First-principles data

## tetragonal Nb₆WRh(100) surface in I4/mmm, d_slab = 6.8 Å
PBEsol results
N(E) within ~0.2 eV of EF: 1.078 states/eV per atom

## hexagonal UHg₂(101̄0) surface in P6/mmm, d_slab = 13.2 Å
r2SCAN results
N(E) within ~0.2 eV of EF: 0.789 states/eV per atom
spin polarization P close to the Fermi level: 42.54 %
maximum local spin moment: 3.270 Bohr magnetons